DFT results

* SbInSe2Te (space group R3m, no. 160): SevenNet-l3i5+D3(BJ) (machine-learned potential) elastic modulus C44 21.37 GPa, isotropic Poisson ratio (VRH) 0.373
* Zn3STe2 (space group P3m1, no. 156): Stillinger-Weber (force field) elastic modulus C44 25.57 GPa, isotropic Poisson ratio (VRH) 0.329, longitudinal acoustic velocity (polycrystalline average) 4.889 km s⁻¹, v_t (polycrystal) 2.467 km s⁻¹, Debye temperature Θ_D from the average sound velocity 279.8 K